Within DFT-r2SCAN, Al<sub>4</sub>Au<sub>4</sub>Zr<sub>3</sub>Hf (No. 44) (remark: doubtful: the cell and its end members may not have kept one structure) is found to have an energy of mixing from ZrAuAl and HfAuAl in the P-6m2 structure of -8.769 meV/atom.